DFT results

compound; space group; case; functional; result
Pt8Cu2Sb; C2/m; 121Sb Mössbauer spectrum; r²SCAN; "Sb isomer shift relative to InSb 2.20 mm/s; quadrupole coupling eQV_zz at the Sb site 2.95 mm/s; electric field gradient Vzz at Sb -6.73 ×10²¹ V/m²; EFG asymmetry parameter η at the Sb site 0.50"
YMgZn17; R3m; -; r²SCAN; "C_abs/V of a small sphere in water (400–700 nm) 8.0 μm²/μm³; C_abs/V of a small sphere in water (700–1350 nm) 3.1 μm²/μm³"
Pd2Au3Bi2; P-1; -; r²SCAN; "real part of the dielectric function at 633 nm -5.5; imaginary permittivity ε″ at 633 nm 24"
YRhGe; Cmcm; -; r²SCAN; "nearest-neighbour bond length d(Rh–Ge) 2.57 Å; nearest-neighbour bond length d(Y–Ge) 2.93 Å"